Calculated properties

r2SCAN+rVV10 predicts that I-42d CuGaSe2(101) on Fm-3m Li2O(111) has a work of separation of 0.384 J/m², a shortest distance across of 1.92 Å and an interface dipole of 2.07 eV.
r2SCAN+rVV10 predicts that Cu(111) [Fm-3m] on an YbHg(111) [Pm-3m] substrate has a work of separation of 2.34 J/m², a shortest distance across of 2.64 Å and a contact potential of 1.21 eV.